[DFT (PBE)] ordered NaCl0.6I0.4 [C2/m]: ΔHf = -1.63 eV atom⁻¹
[DFT (PBEsol)] TiWC2 [R-3m]: ΔHf = -0.53 eV atom⁻¹
[rVV10] ordered Si0.5Ge0.5O2 [P1] (remark: doubtful: it includes the strain energy of another functional's geometry): ΔHf = -2.15 eV atom⁻¹
[PBE+rVV10L] CdYRbAs2 [Cmc21] (remark: doubtful: it includes the strain energy of another functional's geometry): ΔHf = -0.68 eV atom⁻¹